hydrogen interstitial (H_i) in low-density amorphous InGaZnO4, density 5.24 g/cc, 168-atom sample no. 7; HISS + transition-state theory with r2SCAN prefactors (remark: a learned potential made the glass; the activation energy is too high, to judge by measurements); log10 of the defect's diffusivity in cm²/s (at 100 °C, Fermi level at the conduction band minimum, with trapping at charge -1): -23.5; log10 of the defect's diffusivity in cm²/s (at 200 °C, Fermi level at the conduction band minimum, with trapping at charge -1): -18.6; log10 of the defect's diffusivity in cm²/s (at 300 °C, Fermi level at the conduction band minimum, with trapping at charge -1): -15.4; log10 of the defect's diffusivity in cm²/s (at 400 °C, Fermi level at the conduction band minimum, with trapping at charge -1): -13.1